First-principles data

## SiO2 on Si(001) under 1.5% biaxial tension, Si atom (bonded to 1 H at 1.68 Å and 4 Si at 2.35 to 2.51 Å; bonded to the added H; 7.8 Å into the Si from the interface) at interstitial H (charge -1; 8.8 Å into the Si from the interface) in a stack
PBEsol ΔSCF on HSE06 geometries results
remark: atoms' shifts narrowly missed their lab check; one small model of the interface; the frozen core made Si's shifts 12% too large in test molecules
ΔBE(Si 2p) vs. the interior mean of defect-free Si: -0.43 eV
Si 2p core-level shift in the initial-state approximation, relative to the average for atoms inside the silicon in the absence of the defect: -0.45 eV
ΔBE(Si 2p), final-state term, w.r.t. mean line inside defect-free Si: 0.02 eV